* orthorhombic FeUSi in Pnma: r2SCAN electronic density of states near the Fermi level (within about 0.4 eV) 1.431 states/eV per atom
* Nb2VSe4 in C2/m, (010) surface, 6.9 Å film: r2SCAN (remark: not the ground state) ⟨d$_{NN}$⟩ 2.501 Å, film thickness (nucleus to nucleus) 5.931 Å, shortest interatomic distance d$_{min}$ 2.463 Å